First-principles data

Task: estimate the transition-state theory on HSE06-D3(BJ)//r2SCAN+rVV10 result for MoCl5 adsorbed on a full inhibitor layer of (dimethylamino)trimethylsilane (bound by SiMe3(NMe2) + H* → SiC3H9* + C2H7N; 2.3 per nm²), less one molecule per cell, on hydroxylated rutile SnO₂(110), with 4.7 terminal OH and 4.7 bridging OH per nm² (1.29 nm² cell, gas at 10 Pa) (remark: not checked against measurements; sensitive to the slab's thickness; with estimated vibrations).
Answer: log10 of the equilibrium fractional coverage by the intact molecule at 400 °C, ignoring reactions -1.6

Task: estimate the transition-state theory on rev-vdW-DF2//r2SCAN+rVV10 result for tricarbonyl(1,3-cyclohexadiene)ruthenium adsorbed on a full inhibitor layer of 3-hexyne (bound by hexyne → C6H9* + ½ H2; 2.7 per nm²) on clean copper (111) surface (1.48 nm² cell, gas at 10 Pa) (remark: not checked against measurements; with estimated vibrations).
Answer: log10 of the equilibrium fractional coverage by the intact molecule at 250 °C, ignoring reactions -11.2